## CoAl in Pm3̄m, free-standing (110) nanofilm (thickness 1.2 nm), 6 atomic layers thick, top surface covered by an ordered nitrogen overlayer at 8.9 atoms nm⁻², T = 300 K, current ∥ [001], from atomic-sphere projections
PBEsol results
remark: the adsorbed layer is unstable against desorbing as molecules
relative contribution of atomic layer 6 from the top (aluminum and cobalt) to the ballistic conductance: 25.1 %

## clean Cu(111) surface versus an a-HfO₂ surface with 6.7 OH groups per nm², initial uptake of dichlorobis(cyclopentadienyl)hafnium after the inhibitor acetylacetone (enol) (100 Pa; a full layer wherever it stays), precursor partial pressure 10 Pa
transition-state theory on rev-vdW-DF2//r2SCAN+rVV10 (no better than guessing on published processes) results
remark: this method missed its lab check on sticking probabilities; first steps on ideal surfaces, not a film's selectivity; one patch of a glass that a learned potential made; the limits are for a further step that takes 1 s or no time; this approach missed its lab check on selectivity; uptake on Cu(111) may be too low; uptake on HfO2 is rough
lower bound on the uptake rate on Cu(111) relative to that on HfO₂ at 150 °C, as log10: 14.1
lower bound on the uptake rate on Cu(111) relative to that on HfO₂ at 250 °C, as log10: 9.8
upper bound on log10 of the uptake-rate ratio, Cu(111) to HfO₂, at 150 °C: 21.0
upper bound on log10 of the uptake-rate ratio, Cu(111) to HfO₂, at 250 °C: 16.8